Computed values

formula & space group & case & theory & remark & result \\
\hline
beta-Ga2O3 & - & complex of an O vacancy and a Be substitutional on Ga, q = +1, sites: O (3 Ga at 1.84–1.94 Å) and Ga (4 O at 1.84–1.87 Å) & DFT (r2SCAN) & - & Bader charge of O (mean over 2 atoms 3.8 Å from the defect's centre) -1.30 e; Bader charge of O (one atom 3.9 Å from the defect's centre) -1.31 e; Bader charge of O (mean over 2 atoms 4.0 Å from the defect's centre) -1.30 e; Bader charge of O (mean over 2 atoms 4.9 Å from the defect's centre) -1.31 e \\
corundum (Al2O3) & - & Co at an interstitial site, charge -1, atom: O with 3 Al at 1.84 to 1.90 Å and 1 Co at 1.85 Å, 1.9 Å from the defect & DFT (r2SCAN) & - & Bader charge of O (ground state) -1.57 e; change in the Bader charge of O (from the perfect crystal) 0.10 e \\
amorphous HfO2 with 6.7 F atoms/nm² & - & O atom (bonded to 2 H, and to Hf of the surface; donating an H bond to F) of intact adsorbed H2O, surface coverage 0.84 nm⁻² & r2SCAN on r2SCAN+rVV10 geometries & one small patch, and a learned potential made the glass; the surface is metastable, as it has a lower form; a bond of the surface opens & Bader charge of O (ground state) -1.30 e; Bader charge of O (with the core hole, counting its charge) -0.90 e; adsorbate's gain of Bader electrons with the core hole (which overstates the charge transfer) 0.17 \\
ZnO(10-10) (wurtzite), fluorinated, 11.9 F per square nanometre & - & surface O atom (bonded to 3 Zn, and to Zr of the adsorbate; 1.7 Å below the adsorbate-free surface's top heavy atom) beside reacted ZrCl4 (split into Cl3F2Zr (with F2 from the slab, on O and Zn) and Cl (on Zn)), surface coverage 0.75 nm⁻² & r2SCAN on r2SCAN+rVV10 geometries & the surface is metastable, as it has a lower form; other products may be lower & Bader charge of O (ground state) -1.28 e; Bader charge of O (with the core hole, counting its charge) -0.81 e \\
α-cristobalite SiO2(101) surface with 4.9 single silanol groups per nm² & - & surface O atom (bonded to Si, and to Sn of the adsorbate; 0.3 Å below the adsorbate-free surface's top heavy atom) beside the adsorbed product of the step O-SnCl* + Sb(SiMe3)3 → O-Sn(Sb(SiMe3)2)* + SiMe3Cl (earlier: SnCl2 binds at O-H and loses Cl as HCl), surface coverage 0.61 nm⁻² & r2SCAN on r2SCAN+rVV10 geometries & the product may have lower forms & Bader charge of O (ground state) -1.51 e \\
HfZrO4 & Pc & Ag substitutional on Hf, polar orthorhombic phase, alternating Hf/Zr (001) layers, charge state -1 & DFT (r2SCAN) & - & Bader charge of O (mean over 2 atoms 2.0 Å from the defect's centre) -1.13 e; Bader charge of O (mean over 2 atoms 2.1 Å from the defect's centre) -1.19 e; Bader charge of O (one atom 2.4 Å from the defect's centre) -1.28 e; Bader charge of O (one atom 2.6 Å from the defect's centre) -1.31 e; Bader charge of O (one atom 2.7 Å from the defect's centre) -1.28 e; Bader charge of O (one atom 3.2 Å from the defect's centre) -1.32 e \\
HfSiO4 & I41/amd & F on O's site next to Si on Hf's site, charge -1 & DFT (r2SCAN) & - & Bader charge of O (one atom 3.6 Å from the defect's centre) -1.49 e; Bader charge of O (mean over 2 atoms 3.7 Å from the defect's centre) -1.49 e; Bader charge of Hf (one atom 3.7 Å from the defect's centre) 2.72 e; Bader charge of Si (one atom 4.0 Å from the defect's centre) 3.18 e \\
MoSi2 & I4/mmm & (001) cleavage through a layer of substitutional O on Si sites, C11b structure, 2.44 O per nm² or 1 per 4 primitive cells of the plane, charge-neutral cell, cleaved between atomic planes 1.33 Å apart, Si-terminated on both sides, O at the relaxed surface after cleavage & DFT (r2SCAN) & - & Bader charge of O -1.40 e; shortest O-Si distance 1.67 Å; height of O above the outermost host atom 0.09 Å \\